{"compound": "reaction Si2Cl6* → 2 SiCl3* on Si-terminated PtSi(011) (axes b < a < c) precovered with 5.7 Cl per nm²", "system": "slab area 1.58 × 10⁻¹⁴ cm² per cell", "method": "harmonic transition-state theory on optB88-vdW//rev-vdW-DF2", "remark": "the same calculation in rev-vdW-DF2 missed its lab check on clean surfaces' barriers; the layer rearranges into a higher form than its reference, and a lower one may exist; a lower path, on which other bonds change too, may exist; may be too fast, as any rise to the separated fragments isn't counted", "log10 of the reactive sticking coefficient at 300 °C, neglecting site blocking by the layer": -34.3}
{"compound": "Pt", "space_group": "Fm-3m", "system": "freestanding 0.68-nm-thick (111)-oriented thin film, 3 atomic layers thick, top surface covered by an ordered oxygen overlayer at 7.5 atoms nm⁻², T = 300 K, current ∥ [1-21]", "method": "r2SCAN on rescaled PBEsol geometries", "remark": "not checked against measurements", "conductance per unit width in the ballistic limit (Fermi energy shifted by -0.2 eV) [G₀/nm]": 9.49, "conductance per unit width in the ballistic limit (Fermi energy shifted by -0.1 eV) [G₀/nm]": 8.52, "conductance per unit width in the ballistic limit (Fermi energy shifted by +0.1 eV) [G₀/nm]": 9.39, "conductance per unit width in the ballistic limit (Fermi energy shifted by +0.2 eV) [G₀/nm]": 9.44}
{"compound": "the reaction HBr* → Br* + H* on Si-terminated tetragonal MoSi2(112) precovered with 6.5 Br per nm²", "system": "1.24 nm² cell", "method": "harmonic transition-state theory on rev-vdW-DF2", "remark": "this method missed its lab check on clean surfaces' barriers; the surface itself rearranges; the layer has a lower arrangement that the search missed", "log10 of the forward rate coefficient in s⁻¹ at 200 °C": 9.0, "log10 of the forward rate coefficient in s⁻¹ at 300 °C": 9.5, "log10 of the forward rate coefficient in s⁻¹ at 400 °C": 9.8}
{"compound": "ScAl3", "space_group": "Pm-3m", "system": "Ga solute atom at an Al lattice site, coherent TB on (111),, mirror twin, relative to the corresponding bulk site", "method": "r2SCAN (VASP)", "remark": "not checked against measurements", "site energy ΔE with a coordination shell of 8 Al and 4 Sc, 0.0 Å from the central plane of the planar defect [eV]": -0.039, "site energy ΔE with a coordination shell of 8 Al and 4 Sc, 2.3 Å from the central plane of the planar defect [eV]": 0.023, "site energy ΔE with a coordination shell of 8 Al and 4 Sc, 4.7 Å from the central plane of the planar defect [eV]": 0.000}